Al3As5Ga3N [Pmm2, no. 25]
functional: DFT (LDA)
remark: doubtful: it includes the strain energy of another functional's geometry
ΔHf: -0.29 eV per atom

Ge4S3Se [Pm, no. 6]
functional: DFT (r2SCAN)
remark: doubtful: it includes the strain energy of another functional's geometry
ΔHf: -0.25 eV per atom

Al2CTe [R3m]
functional: SevenNet-l3i5 (machine-learned potential)
ΔHf: -0.06 eV per atom

Cl4CuSc [P2/m, no. 10]
functional: DFT (r2SCAN)
remark: doubtful: it includes the strain energy of another functional's geometry
ΔHf: -1.76 eV per atom

Al4As3P [Cm, no. 8]
functional: DFT (r2SCAN)
ΔHf: -0.66 eV per atom

GaInSb3Tl [Imm2, no. 44]
functional: PET-MAD-S 1.6 (machine-learned potential)
ΔHf: -0.12 eV per atom

lithium orthoantimonate (Li3SbO4) [Pmn2_1, no. 31]
functional: TPSS
remark: doubtful: it includes the strain energy of another functional's geometry
ΔHf: -1.85 eV per atom

IrO8Ta3 [P2/m, no. 10]
functional: DFT (PBE)
ΔHf: -2.20 eV per atom